{"compound": "Ba3SnO4", "space_group": "Pmn21, #31", "method": "r2SCAN shifted to the HSE06 gap", "refractive index n (λ → ∞)": 2.11, "high-frequency dielectric constant ε∞": 4.46, "n(589 nm)": 2.21, "long-wavelength birefringence": 0.109, "birefringence Δn at 589 nm": 0.136, "Abbe number Vd": 14}
{"compound": "Sr2BeSi2O7", "space_group": "P-421m, #113", "method": "r2SCAN shifted to the HSE06 gap", "refractive index n (λ → ∞)": 1.66, "high-frequency dielectric constant ε∞": 2.74, "n(589 nm)": 1.67, "long-wavelength birefringence": 0.024, "birefringence Δn at 589 nm": 0.025, "Abbe number Vd": 74}
{"compound": "LiAl(IO3)4", "space_group": "P-1, #2", "method": "r2SCAN+rVV10 shifted to the HSE06 gap", "refractive index n (λ → ∞)": 2.02, "high-frequency dielectric constant ε∞": 4.09, "n(589 nm)": 2.08, "long-wavelength birefringence": 0.185, "birefringence Δn at 589 nm": 0.206, "Abbe number Vd": 27}
{"compound": "Na3Ni2RuO6", "space_group": "C2/m", "method": "r2SCAN+U shifted to the HSE06 gap", "refractive index n (λ → ∞)": 2.29, "high-frequency dielectric constant ε∞": 5.26, "n(589 nm)": 2.96, "long-wavelength birefringence": 0.351, "birefringence Δn at 589 nm": 1.038, "photon energy hν at the 1 per micron onset of direct absorption [eV]": 2.14}